Q: What does r2SCAN meta-GGA give for Ag1 Al1 Sn1 Te4 [I-4, no. 82]?
A: The hole conductivity effective mass (directional harmonic mean) is 0.270 m0.